Calculations on KCdP (P-6m2) with v2-sregTM yield a calculated E_gap of 0.3 eV. With DFT-HSE06, we obtain for LuO₃ (Cmcm) (+2% (001) biaxial strain) a calculated E_gap of 0.0 eV.